{"formula": "H₂ adsorbate on the (101) surface of α-cristobalite SiO₂ with a single silanol coverage of 4.9 per nm²", "case": "adsorbed without dissociation, 0.61/nm²", "xc": "r2SCAN+rVV10", "minimum nonbonded H(ads)···O(surf) distance [Å]": 2.90, "largest change in H-H bond length on adsorption [Å]": 0.003}